DFT results

## Sr<sub>15</sub>Pd<sub>5</sub>O<sub>24</sub> [C2]
DFT-r2SCAN results
mean Bader basin volume (Sr): 16.4 Å³
mean Bader basin volume (Pd): 12.1 Å³
mean Bader basin volume (O): 13.9 Å³

## Pd2Au6Ga [P-1]
DFT-r2SCAN results
mean Bader basin volume (Pd): 15.9 Å³
mean Bader basin volume (Au): 17.8 Å³
mean Bader basin volume (Ga): 12.1 Å³